DFT results

GGA-PBEsol gives TiTaRu$_2$ intermetallic [P4/mmm] (+1% biaxial strain in the (110) plane) a strain normal to the (110) plane of -1.048 %.